AgCu (space group #123) by DFT (r2SCAN) -> density of states within about 0.2 eV of the Fermi level 0.280 states/eV per atom, mean Fermi velocity 10.42 10⁵ m/s
CoCuAl (space group F-43m) by DFT-LDA -> density of states within about 0.2 eV of the Fermi level 0.908 states/eV per atom, mean Fermi velocity 2.790 10⁵ m/s, largest spin moment on one atom 0.002 μB
Sb₂POF (space group #129) by DFT-LDA -> density of states within about 0.2 eV of the Fermi level 0.138 states/eV per atom
LuOs₃B₂ (space group #191), (101̄0) plane strained biaxially by +1.6%, remaining dimensions unchanged by r2SCAN+SOC -> density of states within about 0.2 eV of the Fermi level 0.538 states/eV per atom
famatinite Cu₃SbS₄ (space group #121) by DFT (PBEsol) (remark: doubtful) -> density of states within about 0.2 eV of the Fermi level 0.243 states/eV per atom
MoReS₄, two-dimensional structure by RPBE -> density of states within about 0.2 eV of the Fermi level 0.544 states/eV per atom
Cr6GaAl (space group Pm-3) by DFT (r2SCAN) -> density of states within about 0.2 eV of the Fermi level 0.658 states/eV per atom
BiSb₆ (space group #12) by WC -> density of states within about 0.2 eV of the Fermi level 0.516 states/eV per atom
Ca₂HgSb (space group #225), biaxially strained by +3% in the (111) plane by DFT-LDA -> density of states within about 0.2 eV of the Fermi level 0.733 states/eV per atom, mean Fermi velocity 5.603 10⁵ m/s, mean in-plane stress, positive in tension 2.477 GPa
1T-PtSe₂ by LDA (VWN) (remark: doubtful) -> density of states within about 0.2 eV of the Fermi level 0.247 states/eV per atom, mean Fermi velocity 4.009 10⁵ m/s
CdSe (space group Fm-3m), +1.2% uniaxial strain along [111] by LDA (VWN) (remark: doubtful) -> density of states within about 0.2 eV of the Fermi level 0.242 states/eV per atom
Re₃B (space group #63) by BLYP -> density of states within about 0.2 eV of the Fermi level 0.554 states/eV per atom
NbP (space group #225) by DFT (PBEsol) -> density of states within about 0.2 eV of the Fermi level 0.722 states/eV per atom, mean Fermi velocity 6.793 10⁵ m/s, energy relative to the I41md structure 410.4 meV/atom
TiSeTe, two-dimensional structure by DFT (PBEsol) -> density of states within about 0.2 eV of the Fermi level 0.447 states/eV per atom, mean in-plane Young's modulus of the sheet 49.83 N/m
Ti₃Co₃GeSi₂ (space group #189), biaxially strained by +1.6% in the (0001) plane by optB86b-vdW -> density of states within about 0.2 eV of the Fermi level 0.881 states/eV per atom
SmPd₂Ga₂ (space group #139), (110) plane strained biaxially by +2%, remaining dimensions unchanged by LDA (VWN) -> density of states within about 0.2 eV of the Fermi level 2.429 states/eV per atom, spin polarisation near the Fermi level 78.58 %, largest spin moment on one atom 5.612 μB
NaLiTa2S6 (space group Cmmm) by DFT (r2SCAN) -> density of states within about 0.2 eV of the Fermi level 0.152 states/eV per atom
AgAl (space group #166), +2.4% [0001] uniaxial strain by DFT (PBE) -> density of states within about 0.2 eV of the Fermi level 0.334 states/eV per atom, mean Fermi velocity 10.10 10⁵ m/s, energy relative to the unstrained cell 4.255 meV/atom, uniaxial stress, positive in tension 3.180 GPa
TiIn (space group #123), uniaxial ε_[100] = +1.5%, ε⊥ = 0 by DFT (PBE) -> density of states within about 0.2 eV of the Fermi level 0.850 states/eV per atom, mean Fermi velocity 3.544 10⁵ m/s, energy relative to the unstrained cell 2.318 meV/atom, uniaxial stress, positive in tension 2.444 GPa
inverse Heusler Fe₂NiSi, external pressure of 20 GPa by DFT-LDA -> density of states within about 0.2 eV of the Fermi level 1.143 states/eV per atom, mean Fermi velocity 2.326 10⁵ m/s, spin polarisation near the Fermi level -45.55 %, largest spin moment on one atom 2.133 μB
Te (space group #51) by PW91 -> density of states within about 0.2 eV of the Fermi level 0.556 states/eV per atom
TiW₃ (space group #40) by DFT (PBE) -> density of states within about 0.2 eV of the Fermi level 0.905 states/eV per atom
δ-WN (space group #187) by DFT (PBEsol) -> density of states within about 0.2 eV of the Fermi level 0.512 states/eV per atom, mean Fermi velocity 7.063 10⁵ m/s
Ti₄CN (space group #119), +2% [100] uniaxial strain by revTPSS -> density of states within about 0.2 eV of the Fermi level 0.533 states/eV per atom
Ge₂C₃ (space group #166), external pressure of 4.5 GPa by GFN1-xTB (tight binding) -> density of states within about 0.2 eV of the Fermi level 0.191 states/eV per atom
YAg₂P₂ (space group #139) by vdW-DF -> density of states within about 0.2 eV of the Fermi level 0.440 states/eV per atom
Sc3La (space group Fm-3m) by vdW-DF-cx -> density of states within about 0.2 eV of the Fermi level 1.556 states/eV per atom, mean Fermi velocity 2.464 10⁵ m/s, shear modulus (Hill average) 19.21 GPa, Young's modulus (Hill average) 51.17 GPa, elastic constant C11 55.93 GPa, elastic constant C12 48.19 GPa
ThNi2Ge2 (space group I4/mmm) by DFT (PBEsol) -> density of states within about 0.2 eV of the Fermi level 0.571 states/eV per atom
LaCu2In (space group Fm-3m), -4.5% uniaxial strain along [111] by DFT-LDA -> density of states within about 0.2 eV of the Fermi level 0.362 states/eV per atom, mean Fermi velocity 5.117 10⁵ m/s, energy relative to the unstrained cell 11.06 meV/atom, uniaxial stress, positive in tension -4.834 GPa
BSb (space group #221) by DFT (PBEsol) -> density of states within about 0.2 eV of the Fermi level 0.484 states/eV per atom, mean Fermi velocity 13.63 10⁵ m/s
RhPt (space group #166) by DFT (PBEsol) -> density of states within about 0.2 eV of the Fermi level 1.662 states/eV per atom, mean Fermi velocity 4.324 10⁵ m/s
NiAs-type CrSb by PBE+rVV10L -> density of states within about 0.2 eV of the Fermi level 0.564 states/eV per atom, mean Fermi velocity 4.633 10⁵ m/s, spin polarisation near the Fermi level 31.86 %, largest spin moment on one atom 2.857 μB; vs observed: ordered moment 2.7 μB (for Cr, 298 K, neutron diffraction)